{"compound": "CoOsF6", "space_group": "R-3", "method": "PBEsol+U", "remark": "doubtful: the moment doesn't fit the electron count, so bands are partly filled on this k-mesh", "maximum local spin moment [μB]": 2.616}
{"compound": "Pd5CuGa6", "space_group": "C2/m", "system": "V_Pd^0 (site 2 of 3), simulation box of 36 atoms", "method": "DFT-PBEsol", "density of states within about 0.4 eV of the Fermi energy [states/eV per atom]": 0.296}
{"compound": "In2SnTeO8(0 1 0)", "space_group": "Cmmm", "system": "thickness t = 10.5 Å", "method": "r2SCAN+D3(BJ)-ATM", "ionisation energy [eV]": 7.63}
{"compound": "Nb2CoIr", "space_group": "Pmn21", "method": "DFT-PBEsol", "E_form [eV per atom]": -0.33}